ωB97X-D3(BJ) predicts that gaseous OsOCl4⁻ (doublet, anion of: tetrachlorooxoosmium) has a largest angle subtended at Os by Cl and O of 115 degrees. rev-vdW-DF2 gives the dissociation of MoF6* into MoF5* and F* on the Si-terminated (112) surface of tetragonal MoSi2 precovered with 16.9 Si/nm² (1.24 nm² of surface per periodic cell) (remark: this method missed its lab check on clean surfaces' barriers; the layer rearranges into a lower form than its reference; the layer has a lower arrangement that the search missed; the surface itself rearranges; counts from the reactant's rearranged layer; only an estimate, as no saddle converged; further bonds break past the saddle) an activation energy (Ea) relative to the adsorbed reactant state of 0.08 eV. ωB97M-V//ωB97X-D3(BJ) gives the gas-phase dissociative electron attachment e⁻ + PbF4 → PbF3⁻ + F (remark: not checked against measurements) a thermochemical reaction threshold ΔE(0 K) of -1.95 eV. PBE0-D3(BJ)//ωB97X-D3(BJ) gives the gas-phase electron-impact dissociative ionization SO2Br2 + e⁻ → Br⁺ + SO2Br + 2e⁻ (remark: not checked against measurements) a thermochemical reaction threshold ΔE(0 K) of 13.62 eV. ωB97X-D3(BJ) gives the gas-phase oxidative addition Rh(CH2CHCH2)(CO)2 + Si2H6 → Rh(CH2CHCH2)(SiH3)2(CO)2 a S(TS) − S(separated reactants) at 298 K and 1 bar on the singlet spin surface of -173.7 J/(mol K) and a ΔZPE‡ (singlet, relative to separated reactants) of 6.9 kJ/mol. r2SCAN+rVV10 gives CH4/a-SiO2 (2.1 OSiMe3 nm⁻², 2.1 OH nm⁻²) (adsorbed without dissociation, 0.69/nm²) (remark: one small patch, and a learned potential made the glass; the surface is metastable, as it has a lower form) an E_def(surface) of 0.02 eV, an adsorbate distortion energy of 0.00 eV, an interaction energy of the deformed adsorbate and surface of -0.21 eV, a nonlocal correlation contribution to the adsorption energy (dispersion) of -0.13 eV, a ΔZPE of adsorption of 0.04 eV and a highest harmonic vibrational frequency of the adsorbate of 3147 cm-1. HSE06 predicts that Pb on W's site in free-standing monolayer 2H-WS2 (remark: the same atoms are lower as another defect; such sites, shapes and spins missed their lab check) has an atomic charge of Pb by Bader partitioning, total charge -1 of 1.19 e, an overall spin moment when the charge is -2 of 0.0 Bohr magnetons, a shortest Pb–S bond length, charge state -2 of 2.60 Å and an atomic charge of Pb by Bader partitioning, total charge -2 of 1.21 e. r2SCAN on HSE06 geometries gives a vacancy of C next to a vacancy of C in 4H-SiC in P63mc (4H polytype, charge -1, spin 1/2, on the quasi-cubic site of C and the quasi-cubic site of C, about C1 symmetry) a net unpaired spin on all carbon atoms combined of 0.25 electrons and a net unpaired spin on all silicon atoms combined of 0.75 electrons. DD-r2SCAN predicts that interstitial Fe in beta-Si3N4 in P63/m (net spin 3 μB at charge +1 and 2 μB at charge 0) has a donor level (+1/0) above Ev of 5.52 eV and a donor ionization energy (+1/0) of 1.44 eV. r2SCAN + Boltzmann transport with electron-phonon scattering gives Ba2N (barium nitride) in R-3m, No. 166 (remark: this method missed its lab check on Hall coefficients for a constant mean free path; without dispersion, so weakly bound layers or chains may lie too far apart; so anisotropic that a polycrystal's value can lie far from the mean) a weak-field ordinary Hall coefficient at 295 K with the magnetic field along the a axis of -31.6 ×10⁻¹⁰ m³/C, a 295 K low-field ordinary Hall coefficient (B along c, electrons negative, holes positive) of -10.6 ×10⁻¹⁰ m³/C and a direction-averaged ordinary low-field Hall coefficient RH at 295 K (negative for electrons) of -24.6 ×10⁻¹⁰ m³/C. transition-state theory on RPBE-D3(0) on r2SCAN+rVV10 geometries predicts that one Xe atom on free-standing graphene with a ten-atom hole (two fused rings) whose 8 rim atoms each carry one H (remark: not checked against measurements; rough, by a factor of ten or more; no tunnelling) has a log10 of the through-sheet barrier-crossing rate (s⁻¹ per pore, from the gas phase at 1 bar, 25 °C) of 0.3 and a log10 of the through-sheet barrier-crossing rate (s⁻¹ per pore, from the gas phase at 1 bar, 400 °C) of 3.5. HSE06-D3(BJ)//r2SCAN+rVV10 with a ωB97M-V cluster correction predicts that the reaction GeH4(g) → GeH3* + H* (dissociative adsorption) at the two atoms of one dimer (bare Ge and bare Ge) on otherwise H-covered Ge(001)-2×1 (2.56 nm² cell) (remark: not checked against measurements) has an E_ads of the unreacted molecule (negative = bound) of -0.44 eV and a reaction energy from separated reactants to product of -1.93 eV.